DFT results

Compound  Space group  Functional  Remark  Formation energy [eV/atom]
β-Ti3Au  -  hybrid DFT (HSE06)  doubtful: it includes the strain energy of another functional's geometry  -0.3
Sc2Zr2Au  I4/mmm  TM  doubtful: it includes the strain energy of another functional's geometry  -0.3